First-principles data

## Sc2Te3 (R-3c)
r2SCAN results
energy of formation: -1.4 eV/atom